Computed values

1. pre-reactive complex for the protonolysis reaction Hf(OH)2F2 + H2O → Hf(OH)3F + HF in the gas phase, 2S+1 = 1: PW6B95-D3(BJ)//ωB97X-D3(BJ) (remark: not checked against measurements) enthalpy relative to the separated reactants at 298 K -56.9 kJ mol⁻¹
2. encounter complex for gas-phase conversion of TiH3Cl and AlH3 into TiH4 and AlH2Cl by ligand exchange, 2S+1 = 1: PBE0-D3(BJ)//ωB97X-D3(BJ) (remark: not checked against measurements) enthalpy relative to the separated reactants at 298 K -191.7 kJ mol⁻¹
3. an intermediate of the gas-phase abstraction MoO2Br2 + GeH3 → MoO2Br + GeH3Br, doublet, with both the old and the new bonds, off the path: PW6B95-D3(BJ)//ωB97X-D3(BJ) (remark: not checked against measurements) enthalpy relative to the separated reactants at 298 K -66.8 kJ mol⁻¹
4. the reactant complex of the gas-phase ligand exchange Nb(CH3)3Cl2 + SiH3N(CH3)2 → Nb(N(CH3)2)(CH3)3Cl + SiH3Cl, singlet: PBE0-D3(BJ)//ωB97X-D3(BJ) (remark: not checked against measurements) enthalpy relative to the separated reactants at 298 K -6.2 kJ mol⁻¹